* MgGaAlS4 (I-4), holes: HSE06+SOC thermoelectric power at 300 K and a carrier density of 1e+18 cm⁻³ 797 μV K⁻¹, thermoelectric power at 300 K and a carrier density of 1e+19 cm⁻³ 599 μV K⁻¹, thermoelectric power at 300 K and a carrier density of 1e+20 cm⁻³ 401 μV K⁻¹, thermoelectric power at 300 K and a carrier density of 1e+21 cm⁻³ 203 μV K⁻¹
* LaAlTe2 (Pm): r²SCAN+SOC (remark: The undoped crystal's own electrons and holes change the coefficient by 10 μV/K or more up to 10¹⁸ per cm³ at 600 K and up to 10¹⁹ at 900 K, and the second set's often at heavier doping and lower temperature too. Those values hang on the gap, and on giving electrons and holes the same relaxation time. r2SCAN usually makes a gap too narrow. HSE06 gives these bands a gap of 0.56 eV) Seebeck coefficient at zero doping and T = 300 K 313 μV K⁻¹, Seebeck coefficient at zero doping and T = 600 K 152 μV K⁻¹, Seebeck coefficient at zero doping and T = 900 K 93 μV K⁻¹
* Ba3Fe2WO9 (P63mc, No. 186): r²SCAN+U Ba root mean square displacement (1D RMSD) at 0 K 0.036 angstrom, Fe root mean square displacement (1D RMSD) at 0 K 0.039 angstrom, W root mean square displacement (1D RMSD) at 0 K 0.027 angstrom, O root mean square displacement (1D RMSD) at 0 K 0.059 angstrom
* MnZrTe3 (P21/m, No. 11), at 600 K: r²SCAN+rVV10 median mean free path of heat-carrying phonons 11 nm, median group velocity of heat-carrying phonons 1.9 km s⁻¹, median relaxation time of heat-carrying phonons 5.0 ps
* Rh5InAl4 (P4/mmm): DFT-r2SCAN energy below which phonons contribute half of the electrical resistivity at 77 K 17 meV
* K2WO4 (C2/m, No. 12), holes: r²SCAN+SOC maximum PF/τ at 300 K 5.5 ×10¹⁰ W/(m K² s), maximum PF/τ at 600 K 7.6 ×10¹⁰ W/(m K² s), maximum PF/τ at 900 K 8.6 ×10¹⁰ W/(m K² s)
* Zn(HSO4)2 (P21/c, No. 14), holes: HSE06+SOC maximum PF/τ at 300 K 6.1 ×10¹⁰ W/(m K² s), maximum PF/τ at 600 K 12 ×10¹⁰ W/(m K² s), maximum PF/τ at 900 K 14 ×10¹⁰ W/(m K² s)
* BaCeN2 (P63/mmc): DFT-r2SCAN max. phonon frequency 493 cm⁻¹, first moment of the normalized phonon density of states 204 cm⁻¹, Debye temperature from the mean phonon frequency 392 K, largest gap in the phonon spectrum 0 cm⁻¹, energy of zero-point lattice vibrations 38.0 meV per atom, specific heat at constant volume at 298 K 0.296 kJ/(kg K)